the reaction NH3* → NH2* + H* on Rh(111) precovered with 1.9 acac per nm², 1.57 nm² cell, acac: acetylacetonate by r²SCAN+rVV10//rev-vdW-DF2 (remark: the same calculation in rev-vdW-DF2 missed its lab check on clean surfaces' barriers; the slab's lower magnetic state isn't used) => forward activation barrier from the adsorbed reactant 1.56 eV, activation barrier for the back reaction starting from separately adsorbed products 1.28 eV
hexagonal osmium (space group P6₃/mmc), isolated 2.38 nm thick (0001) slab, 11 ML thick by PBEsol on rescaled r²SCAN geometries (remark: this method missed its lab check on elements' work functions) => work function 5.42 eV
gas-phase oxidative addition Ir(MeCp) + CH4 → IrH(MeCp)(CH3) by ωB97M-V on a saddle from the learned potential OrbMol-v2 (remark: not checked against measurements; DFT didn't confirm this saddle; strong spin-orbit coupling is left out) => transition-state electronic energy relative to the separated reactants (triplet path, step 1 of 2) -1.9 kJ/mol
h-BN-like AlN with 16.7% B substitution on the cation sublattice, layers constrained to be planar, epitaxially strained to the (0001) plane of the wurtzite phase at -1% biaxial strain, single Al₄₀B₈N₄₈ SQS by DFT (LDA) (remark: not checked against measurements) => ΔE relative to the wurtzite film 410.2 meV per formula unit
cubic indium phosphide (space group F4̄3m), Se_P at the (111) CTB, rotational twin, charge state +1 by HSE06 on r²SCAN geometries (VASP) (remark: not checked against measurements; uncertain by about 0.005 eV from the potential step across the fault) => dopant segregation energy at the site closest to the fault plane, taken from the side of the polar fault with the lower dopant energy, negative values meaning segregation is favored -0.006 eV
Ge(111) surface with each topmost Ge atom bonded to one H atom, etch step (*Ge)SiHF2 + H2O(g) → *GeH + SiHF2(OH)(g) (H2O breaking the last Si-Ge back bond), computational cell spanning 1.25 nm² in the surface plane by r²SCAN+rVV10 => Si-O distance at the transition state (a bond that the reaction forms) 1.78 Å, Ge-H distance at the transition state (a bond that the reaction forms) 2.20 Å, scissile O–H bond length in the transition structure 1.02 Å, scissile Si–Ge bond length in the transition structure 3.03 Å
gallium nitride, F-As pair (Fᵢ–As_N), charge -1, atom: Ga with 1 F at 1.87 Å, 3 N at 2.00 to 2.02 Å and 1 As at 2.24 Å, 1.9 Å from the defect by HSE06 ΔSCF on r²SCAN geometries (remark: such values missed their lab check, which had only other elements) => change in gallium 2p binding energy from its perfect-crystal value -0.75 eV
cubic magnesium oxide (space group Fm3̄m), Mg primary knock-on atom (PKA), primary knock-on atom with 6 bonds to O, directed along [0.39 -0.47 -1], 32° from head-on with a bonded neighbor, aimed 1.1 Å wide of the O atom 1.8 Å ahead, 184-atom system at 0 K by r²SCAN molecular dynamics => maximum PKA displacement at a recoil energy of 11.9 eV 1.49 Å, maximum PKA displacement at a recoil energy of 14.3 eV 1.68 Å, maximum PKA displacement at a recoil energy of 17.2 eV 1.85 Å, maximum PKA displacement at a recoil energy of 20.6 eV 2.00 Å, maximum PKA displacement at a recoil energy of 24.8 eV 2.15 Å, maximum PKA displacement at a recoil energy of 29.7 eV 2.29 Å